We ran v2-sregTM on the (101) surface of BaSr2In3 (P4/mmm) (7.7 Å film) and found that its WF is 3.00 eV.
We ran PET-MAD-S 1.6 (machine-learned potential) on ordered Cd0.75Hg0.25Sn0.5Si0.5P2 (No. 5) and found that its aggregate shear-wave velocity VS is 2.546 km/s and its elastic Debye temperature θD is 296.0 K.